DFT results

non-crystalline Ga-Zn oxide of metal composition Ga:Zn = 1:1, O atom (bonded to 1 Ga and 3 Zn; 3.73 Å from the defect) at interstitial H (charge -1; as a hydroxyl; nearest metals Zn at 2.2 Å, Zn at 2.5 Å, Ga at 2.7 Å, Ga at 2.8 Å and Ga at 3.0 Å) by DFT (r2SCAN) (remark: such values missed their lab check; a learned potential made the glass; metals trap two of the electrons; the sign means little, as η is near 1) -> ¹⁷O quadrupole coupling C_Q (eQV_zz/h) 2.13 MHz, EFG asymmetry parameter η 0.92
amorphous 10:1:1 indium-gallium-zinc oxide, O atom (bonded to 1 In and 3 Zn; 3.42 Å from the defect) at interstitial H (charge -1; as a hydroxyl; nearest metals In at 2.3 Å, Zn at 2.4 Å, In at 2.5 Å, In at 2.7 Å and In at 2.9 Å) by DFT (r2SCAN) (remark: such values missed their lab check; a learned potential made the glass; it may ionize in a larger cell; metals trap two of the electrons, and in HSE06 such forms are almost never as stable as charge +1; includes a lasting rearrangement of the glass) -> ¹⁷O quadrupole coupling C_Q (eQV_zz/h) -1.97 MHz, EFG asymmetry parameter η 0.78
non-crystalline Ga-Zn oxide of metal composition Ga:Zn = 2:1, O atom (bonded to 3 Ga; 2.97 Å from the defect) at interstitial H (charge +1; as a hydroxyl; nearest metals Ga at 2.4 Å, Zn at 2.4 Å, Ga at 2.6 Å, Ga at 3.1 Å and Ga at 3.3 Å) by HSE06 on r2SCAN geometries (remark: such values missed their lab check; a learned potential made the glass) -> ¹⁷O quadrupole coupling C_Q (eQV_zz/h) 7.11 MHz
amorphous Ga2O3, O atom (bonded to 4 Ga; 3.72 Å from the defect) at interstitial H (charge +1; as a hydroxyl; nearest metals Ga at 2.5 Å, Ga at 2.5 Å, Ga at 2.6 Å, Ga at 2.8 Å and Ga at 2.8 Å) by HSE06 on r2SCAN geometries (remark: such values missed their lab check; a learned potential made the glass) -> ¹⁷O quadrupole coupling C_Q (eQV_zz/h) -3.39 MHz
amorphous 3:2:1 indium-gallium-zinc oxide, O atom (bonded to 3 In and 1 Zn at 2.09 to 2.19 Å), quenched structure 4, no defects by r2SCAN with semicore states (remark: such values missed their lab check; a learned potential made the glass) -> ¹⁷O quadrupole coupling C_Q (eQV_zz/h) -2.60 MHz
amorphous 2:3:1 indium-gallium-zinc oxide, O atom (bonded to 1 In and 2 Ga; 3.48 Å from the defect) at an O vacancy (charge +2; the missing O was bonded to 2 Ga and 1 Zn; nearest metals Ga at 1.7 Å, Ga at 2.3 Å, Zn at 2.5 Å, Ga at 3.4 Å and Zn at 3.7 Å) by HSE06 on r2SCAN geometries (remark: such values missed their lab check; a learned potential made the glass; includes a lasting rearrangement of the glass) -> ¹⁷O quadrupole coupling C_Q (eQV_zz/h) -4.26 MHz
amorphous 1:2:1 indium-gallium-zinc oxide, O atom (bonded to 2 Ga and 1 Zn; 2.96 Å from the defect) at an O vacancy (charge 0; the missing O was bonded to 1 In and 2 Zn; nearest metals Zn at 1.6 Å, In at 1.6 Å, Zn at 1.9 Å, Ga at 3.4 Å and Ga at 3.6 Å) by LAK on r2SCAN geometries (remark: such values missed their lab check; a learned potential made the glass) -> ¹⁷O quadrupole coupling C_Q (eQV_zz/h) 5.29 MHz
low-density a-InGaZnO4 model with ρ = 5.24 g·cm⁻³, O atom (bonded to 3 In; 3.66 Å from the defect) at interstitial H (charge -1; as a hydroxyl; nearest metals Zn at 2.6 Å, In at 2.7 Å, Ga at 3.4 Å, Ga at 3.5 Å and Zn at 3.6 Å) by LAK on r2SCAN geometries (remark: such values missed their lab check; a learned potential made the glass; metals trap two of the electrons, and in HSE06 such forms are almost never as stable as charge +1; includes a lasting rearrangement of the glass) -> ¹⁷O quadrupole coupling C_Q (eQV_zz/h) 4.08 MHz